{"compound": "diamond cubic Si", "space_group": "Fd-3m", "system": "interstitial F, in its lowest form at each charge", "method": "DD-r2SCAN", "one third of the trace of the isotropic elastic dipole tensor, Tr(P)/3, in the -1 charge state with the Fermi energy at the valence-band edge (positive if the defect expands the lattice) [eV]": 3.5}
{"compound": "amorphous InGaZnO4 quenched at 270 K/ps", "system": "O atom (of a hydroxyl; neighbours Zn at 2.05 Å (which has 4 O), In at 2.22 Å (5 O), In at 2.25 Å (6 O); H at 0.966 Å; 0.97 Å from the defect) at interstitial H (charge +1; as a hydroxyl; nearest metals Zn at 2.5 Å, In at 2.8 Å, In at 2.8 Å, Ga at 3.0 Å and In at 3.1 Å)", "method": "LAK ΔSCF on r2SCAN geometries", "remark": "a learned potential made the glass; without the cell's charged background, about 0.2 eV higher per unit of positive charge", "EB(O 1s) − ⟨EB(O 1s, defect-free film)⟩ [eV]": 1.95}
{"compound": "α-cristobalite SiO2(101) with 4.9 single silanols per nm²", "system": "N atom (in C7H12NOZr; bonded to 2 C and Zr) of the adsorbed product of the step O-Zr(C5H5)(NMe2)2* + H2O → O-Zr(C5H5)(NMe2)(OH)* + HNMe2 (earlier: ZrCp(NMe2)3 binds at O-H and loses NMe2 as HNMe2), coverage 0.61 per nm²", "method": "HSE06 ΔSCF on r2SCAN+rVV10 geometries", "remark": "its lab check passed, but had no case like this; the product may have lower forms", "N 1s binding energy (referenced to the vacuum level of the adsorbate-free surface, calibrated to one measured line) [eV]": 403.47}
{"compound": "a-HfO2 with OH coverage of 6.7 nm⁻²", "system": "C atom (bonded to H, N and C; one of 2 alike) of intact adsorbed pyridine, coverage 0.84 per nm²", "method": "r2SCAN ΔSCF on r2SCAN+rVV10 geometries", "remark": "not checked against measurements; one small patch, and a learned potential made the glass", "core-level C 1s binding-energy shift (relative to C bonded to H, N and C in gaseous pyridine) [eV]": -0.84, "initial-state part of the C 1s shift (relative to C bonded to H, N and C in gaseous pyridine) [eV]": 0.49, "final-state (screening) part of the C 1s shift (relative to C bonded to H, N and C in gaseous pyridine) [eV]": -1.33}
{"compound": "gaseous Ni(triaz)2", "system": "triaz: 1,3-diisopropyltriazenido", "method": "PBE0-D3(BJ)", "remark": "a ground state's spin is unsure", "ΔEST (ET − ES) [kJ mol⁻¹]": 9.1}
{"compound": "gaseous OSiMe3", "system": "name: trimethylsiloxyl radical", "method": "ωB97M-V//ωB97X-D3(BJ)", "remark": "not checked against measurements", "vertical ionization energy [eV]": 10.15, "ionization energy (adiabatic, cation rearranged) [eV]": 5.95, "EA (vertical) [eV]": 2.32, "negative-ion vertical detachment energy [eV]": 3.36}
{"compound": "hydrogen interstitial defect in amorphous In-Ga-Zn oxide of metal composition In:Ga:Zn = 2:3:1", "system": "174-atom sample no. 4", "method": "DD-PBE0 + transition-state theory with r2SCAN prefactors", "remark": "a learned potential made the glass; the activation energy is too high, to judge by measurements", "common logarithm of the defect's diffusion coefficient in cm² s⁻¹, charge state +1, 100 °C": -19.1, "common logarithm of the defect's diffusion coefficient in cm² s⁻¹, charge state +1, 200 °C": -15.5, "common logarithm of the defect's diffusion coefficient in cm² s⁻¹, charge state +1, 300 °C": -13.2, "common logarithm of the defect's diffusion coefficient in cm² s⁻¹, charge state +1, 400 °C": -11.6}
{"compound": "the reaction MoO2* → MoO* + O* on Mo(321) precovered with 16.2 Si per nm²", "system": "1.11 nm² cell", "method": "rev-vdW-DF2", "remark": "this method puts whole depositions too far uphill; the surface itself rearranges", "energy of reaction with all species adsorbed separately [eV]": -0.01}
{"compound": "the reaction CH2CHCHCH2O* → CH2CHCHCH2* + O* on Rh(211)", "method": "optB88-vdW//rev-vdW-DF2", "remark": "the same calculation in rev-vdW-DF2 missed its lab check", "intrinsic activation energy of the surface step, from the adsorbed reactant [eV]": 0.76}
{"compound": "aqueous conversion of [Zr(C2O4)(OH)2(H2O)3] (pentagonal bipyramidal, singlet, ligand bound by 2 carboxyl O) to [Zr(C2O4)(OH)2(H2O)2] (octahedral, singlet, ligand bound by 2 carboxyl O)", "system": "balanced by liquid water; ligand, in any protonation state: oxalate", "method": "r2SCAN-D4/SMD//B3LYP-D4 with no outer waters", "remark": "not checked against measurements", "standard Gibbs free energy change at 25 °C [kJ mol⁻¹]": 2.4}
{"compound": "clean TiN(100) surface", "system": "reaction MoO2Cl2 → MoO2Cl* + Cl* at a full inhibitor layer of butanal (bound by butanal → C4H7O* + ½ H2; 5.6 per nm²), 1.78 nm² cell", "method": "optB88-vdW//r2SCAN+rVV10", "remark": "not checked against measurements", "reaction energy with the products still adsorbed, referenced to the separated reactants [eV]": -0.94}
{"compound": "adsorbate-free Ir(111)", "system": "As atom (bonded to 3 H, and to Ir of the surface) of intact adsorbed AsH3, coverage 0.98 per nm²", "method": "r2SCAN ΔSCF on r2SCAN+rVV10 geometries", "remark": "its lab check passed, but had no case like this; its calibration, in a metal, may not carry over; at best metastable, as a reacted form is lower", "arsenic 3d5/2 electron binding energy below the Fermi level after calibration against a single experimental peak [eV]": 42.62}
{"compound": "hcp Ru (10-12)[1-210] symmetrical tilt grain boundary containing Si", "system": "substituting for Ru, 2.92 solute atoms per nm²", "method": "r²SCAN", "shortest Si–Ru interatomic distance [Å]": 2.50, "Bader partial charge on the Si solute [e]": 0.52, "dilation normal to the GB plane relative to the clean GB [Å]": -0.08}
{"compound": "gas-phase dissociative ionization e⁻ + Sb(vinyl)Cl2 → SbCl2 + C2H3⁺ + 2 e⁻", "method": "ωB97M-V//ωB97X-D3(BJ)", "remark": "not checked against measurements", "thermochemical threshold at 0 K [eV]": 11.26}
{"compound": "amorphous In-Zn oxide (In:Zn = 1:3)", "system": "O atom (bonded to 3 In; to 4 In without the defect; 2.76 Å from the defect) at an O vacancy holding two H (charge +2; as one H on metal and a hydroxyl; the missing O was bonded to 2 In and 2 Zn; nearest metals Zn at 1.8 Å, Zn at 2.3 Å, In at 2.5 Å, In at 2.6 Å and Zn at 2.8 Å)", "method": "LAK on r2SCAN geometries", "remark": "such values missed their lab check; a learned potential made the glass", "¹⁷O NMR quadrupolar coupling parameter C_Q [MHz]": 3.86}
{"compound": "HF adsorbed on amorphous Al2O3 with 7.2 F per nm²", "system": "coverage 0.90 per nm², intact", "method": "RPA@PBEsol//r2SCAN+rVV10", "remark": "not checked against measurements; one small patch, and a learned potential made the glass; the surface is metastable, as it has a lower form; at best metastable, as a reacted form is lower in r2SCAN+rVV10; a bond of the surface opens", "adsorption energy (negative if bound) [eV]": -0.80}
{"compound": "Ge(SiH3)(OH)2–SiH3 + H2O (aqueous Ge–Si cleavage, SiGe cluster model)", "system": "3 further explicit waters, in pure water, associative path", "method": "ωB97M-V/SMD//B3LYP-D4", "remark": "this method missed its lab check; ωB97M-V's barriers for Ge and SiGe are far above those from measured etch rates", "gas-phase electronic contribution to ΔG‡ at 25 °C [kJ mol⁻¹]": 146.8, "solvation contribution to the Gibbs free energy of activation (implicit solvent, 25 °C) [kJ mol⁻¹]": -37.1, "zero-point energy contribution to the Gibbs free energy of activation at 25 °C [kJ mol⁻¹]": 3.1, "ΔH‡_thermal (25 °C, excl. ZPE) [kJ mol⁻¹]": -3.4, "entropy correction (-TΔS) to the Gibbs activation energy at 25 °C [kJ mol⁻¹]": 50.1}
{"compound": "Al substitutional at the Sn site of freestanding single-layer 1T-SnS2", "method": "dielectric-dependent range-separated hybrid r2SCAN", "most stable charge state for EF at midgap [e]": -1, "largest stable q (signed) [e]": 1, "stable charge state, min. [e]": -1}
{"compound": "GaN", "system": "hydrogen–nitrogen defect pair (H_{i}–N_{i}), in its lowest form at each charge", "method": "HSE", "remark": "the pair may not be bound; not checked against measurements", "P_min (q = +2, EF at VBM), lowest principal value of the elastic dipole tensor Pij (P > 0 for expansion) [eV]": 14.2, "P2 (principal elastic dipole components ordered P1 ≤ P2 ≤ P3, positive = expansive), q = +2, EF = E_VBM [eV]": 17.9, "largest principal value of the elastic dipole tensor in charge state +2 with the Fermi level at the VBM (positive for lattice expansion) [eV]": 28.1}
{"compound": "reaction Sc(N(CH3)2)2* + H* → Sc(N(CH3)2)* + HN(CH3)2* on Al/Sc-terminated Al3Sc(111)", "method": "harmonic transition-state theory on optB88-vdW//rev-vdW-DF2", "remark": "the same calculation in rev-vdW-DF2 missed its lab check on barriers; the saddle is only one stage's, and another may be higher; DFT didn't follow the whole path", "log10 of the forward rate constant in s⁻¹ at 200 °C, per site at unit coverages": -0.5, "log10 of the forward rate constant in s⁻¹ at 300 °C, per site at unit coverages": 2.2, "log10 of the forward rate constant in s⁻¹ at 400 °C, per site at unit coverages": 4.0, "log10 of the reverse reaction rate per site in s⁻¹ at unit coverages and 300 °C": 10.3}
{"compound": "Co substituting for Si at the asymmetric 61.9° grain boundary (1 -5 5)/(-7 -1 1) (Σ17) in fluorite CoSi2", "system": "lowest arrangement found, 3.96 antisite atoms per nm²", "method": "LAK + Landauer transport", "remark": "the same calculation in r2SCAN missed its lab check on pure metals' clean boundaries; includes any change in the boundary's own structure; may depend on the cell's size; without spin, though a magnetic state lies lower; may not be converged", "RA_doped − RA_clean [fΩ m²]": 0.45}
{"compound": "ferroelectric orthorhombic ZrO2", "system": "substitutional hydrogen impurity at the oxygen site, on the 4a site with 3 Zr + 1 O neighbours at a mean 2.23 Å", "method": "HSE", "remark": "the carriers may be the host's own; the host's gap may be too narrow; this method missed its lab check", "(1−/1+) transition level above the valence band [eV]": 4.91, "(1−/1+) transition level below the conduction band [eV]": 0.62}
{"compound": "1,3-dimethylimidazol-2-ylidene adsorbed on W(110), with half a layer of O in threefold hollows (2×1)", "system": "coverage 0.88 per nm², intact", "method": "vdW-DF2", "remark": "not checked against measurements", "adsorption energy (negative if bound) [eV]": -1.30}
{"compound": "O_N substitutional defect at the 180° DW on (10-10) in wz-AlN", "system": "the zigzag inversion boundary IDB*, at -2% biaxial strain across the polar axis, charge +1, one defect per 92 Å² of wall, wall moving held flat", "method": "LDA on r2SCAN+rVV10 geometries", "remark": "not checked against measurements", "domain-wall motion barrier without the defect, for the same wall area [eV]": 3.702}